1. first transition state in the aqueous oxidation of the Si-H bond of SiH(GeH3)(OH)-H (a cluster model of SiGe) by H2O2, 3 further explicit waters, etchant at 1 mol/L, multistep oxidation; at this point: Si-O forms and 2 H transfers: ωB97M-V/SMD//B3LYP-D4 Si–H(leaving group) Wiberg bond index 0.89, IAO charge on the central Si atom 0.92 e, IAO partial charge of the leaving hydrogen atom -0.20 e, Wiberg index for the partially formed Si-O bond 0.42
2. the intermediate in the aqueous cleavage of the Si-H bond of Si(SiH3)3-H (a cluster model of silicon) by OH⁻, 6 further explicit waters, etchant at 1 mol/L, associative path; at this point: adduct: ωB97M-V/SMD//B3LYP-D4 Si–H(leaving group) Wiberg bond index 0.89, IAO charge on the central Si atom 0.49 e, IAO partial charge of the leaving hydrogen atom -0.16 e, Wiberg bond index of the newly formed Si–O bond 0.49
3. first transition state in the aqueous oxidation of the Si-H bond of Si(SiH3)F2-H (a cluster model of silicon) by H2SO5, 3 further explicit waters, etchant at 1 mol/L, its parts already together, multistep oxidation; at this point: Si-O forms and H transfer: ωB97M-V/SMD//B3LYP-D4 Si–H(leaving group) Wiberg bond index 0.84, IAO charge on the central Si atom 1.31 e, IAO partial charge of the leaving hydrogen atom -0.21 e, Wiberg index for the partially formed Si-O bond 0.37
4. second transition state in the aqueous cleavage of the Si-H bond of SiH(OH)2-H by water, 3 further explicit waters, in pure water, associative path; at this point: Si-H breaks and H transfer: ωB97M-V/SMD//B3LYP-D4 Si–H(leaving group) Wiberg bond index 0.40, IAO charge on the central Si atom 1.53 e, IAO partial charge of the leaving hydrogen atom -0.28 e